| crystal | symmetry | case | functional | formation energy [eV/atom] |
|---|---|---|---|---|
| strontium mercury germanide Sr2HgGe | P4/mmm, tetragonal | ordered P4/mmm structure with 67% unlike-atom pairs | DFT-PBEsol | -0.55 |
| PbSiAs2 | I-42d, tetragonal | - | vdW-DF-cx | 0.04 |
| OsS2Cl12 | C2/m, monoclinic | - | rVV10 | -0.48 |
| SbAl7P2As6 | Pm, monoclinic | - | PET-OMAD-S (machine-learned potential) | -0.32 |